Calculated properties

formula; case; functional; quadrupole coupling eQVzz/h of ¹¹B [MHz]; field-gradient asymmetry η; net spin on the atom (in its Voronoi cell) [electrons]; net s spin on the atom (in its PAW sphere) [electrons]; net p spin on the atom (in its PAW sphere) [electrons]
hexagonal BN; beryllium–beryllium defect pair (BeB–BeB), at the measured lattice, charge 0, spin 1, about C1 symmetry, nucleus: B with 3 N at 1.40 to 1.47 Å, 3.13 Å from the atom with the most spin; DFT-HSE06; 3.66; 0.32; -0.019; -0.005; -0.023